r²SCAN gives AuHf4Ir in P4/mmm, No. 123 a Re(ε) at 633 nm of 2.6 and an imaginary relative permittivity (2nk) at 633 nm of 20. r²SCAN predicts that InPd4Zn8 in Pmm2, No. 25 has a Re(ε) at 633 nm of -12 and an imaginary relative permittivity (2nk) at 633 nm of 12. r²SCAN gives AlMg3Pt12 in P4/mmm, No. 123 a Re(ε) at 633 nm of -0.92 and an imaginary relative permittivity (2nk) at 633 nm of 28. r²SCAN predicts that CaGeNi in P4/nmm, No. 129 has a Re(ε) at 633 nm of 0.48 and an imaginary relative permittivity (2nk) at 633 nm of 13. r²SCAN gives Ra2ZnReO6 in Fm-3m a Re(ε) at 633 nm of 5.1 and an imaginary relative permittivity (2nk) at 633 nm of 0.02. r²SCAN predicts that VRh2Cu in Fm-3m has a Re(ε) at 633 nm of 8.0 and an imaginary relative permittivity (2nk) at 633 nm of 48. r²SCAN predicts that Sc4Pd5Al in P4/mmm has a Re(ε) at 633 nm of -5.0 and an imaginary relative permittivity (2nk) at 633 nm of 7.3. r²SCAN predicts that Ca3Ir8La in P3m1, No. 156 has a Re(ε) at 633 nm of -4.9 and an imaginary relative permittivity (2nk) at 633 nm of 29. r²SCAN predicts that InPdPtSr in R3m, No. 160 has a Re(ε) at 633 nm of -5.8 and an imaginary relative permittivity (2nk) at 633 nm of 7.7. r²SCAN predicts that RhTe2Ti6 in P-62m, No. 189 has a Re(ε) at 633 nm of -2.6 and an imaginary relative permittivity (2nk) at 633 nm of 24. r²SCAN predicts that Ba2CmReO6 in Fm-3m has a Re(ε) at 633 nm of 5.0 and an imaginary relative permittivity (2nk) at 633 nm of 1.5. r²SCAN gives BaGa2Mg3 in C2/m, No. 12 a Re(ε) at 633 nm of -1.9 and an imaginary relative permittivity (2nk) at 633 nm of 21.